Computed values

| Formula | Symmetry | Case | Theory | Energy difference ΔE with respect to the unstrained lattice [meV per atom] | Mean in-plane stress σ∥ (positive = tensile) [GPa] |
|---|---|---|---|---|---|
| Pt₃AuPd₂Cu₆ | I4mm | (100) biaxial strain, ε = +3% | r²SCAN | 13.61 | 4.803 |